DFT results

| Crystal | System | Method | Remark | Result |
|---|---|---|---|---|
| β-phase Si3N4 (0001) surface with areal densities of 6.0 NH2/nm² and 6.0 NH/nm² | band of the symmetric C-H stretch of CH3 bonded to O (one mode per cell) at the reacting site after the step N-H* + Hf(MeCp)2Me(OMe) → N-Hf(MeCp)2(OMe)* + CH4, cell area 1.5 nm² | rev-vdW-DF2 | the product may have lower forms | average interatomic distance in the bonds that stretch 1.108 Å |
| amorphous SiO2 surface with 4.1 OH groups per nm² | band of the symmetric Si-O stretch of OH bonded to Si (mixed with the Si-O stretch of OH bonded to Si; motion of the slab's own bonds; one mode per cell), cell area 1.5 nm² | rev-vdW-DF2 | one small patch, and a learned potential made the glass | average interatomic distance in the bonds that stretch 1.634 Å |
| otherwise H-passivated (111) surface of Si | band of the Si-P stretch of PH2 bonded to Si (mixed with the motion of the slab's own bonds; one mode per cell) at the reacting site after the step PH3(g) → PH2* + H* (at two neighbouring top atoms (bare Si and bare Si)), cell area 1.2 nm² | PBEsol | the product may have lower forms | average interatomic distance in the bonds that stretch 2.275 Å |
| hydroxylated α-Al2O3(0001), with 15.3 bridging OH per nm² | band of the Mo-O stretch of O bonded to Al and Mo (one mode per cell) at the reacting site after the step O-H* + MoF6 → O-MoF5* + HF, 1.4 nm² cell | rev-vdW-DF2 | the product may have lower forms | average interatomic distance in the bonds that stretch 1.771 Å |
| hydroxylated (-111) surface of monoclinic HfO2 with 2.3 terminal OH/nm² and 2.3 bridging OH/nm² | band of the O-H stretch of OH bonded to two Hf (the higher in wavenumber of 2 such; one mode per cell) at the reacting site after the step O-HfCl3* + H2O → O-HfCl2(OH)* + HCl (earlier: HfCl4 binds at O-H and loses Cl as HCl), cell area 1.3 nm² | r2SCAN+rVV10 | the product may have lower forms | average interatomic distance in the bonds that stretch 0.963 Å; Cartesian IFC between the bonded atoms in the bond direction 48.6 eV/Å² |